When Nb2O5Sr in P2/m is calculated with DFT (r2SCAN), the formation energy per atom is -3.00 eV/atom.

When iron(II) bromide in Pbcn is calculated with r2SCAN+U+rVV10, the formation energy per atom is -0.78 eV/atom. Experimentally, FeBr2 (P-3m1) has a formation enthalpy of -58.7 kcal/mol, or -0.848 eV/atom.